First-principles data

With ωB97X-D3(BJ), we obtain for gaseous c-Si6H12 (name: cyclohexasilane) a partial charge per SiH2 group (Hirshfeld) of 0.00 e.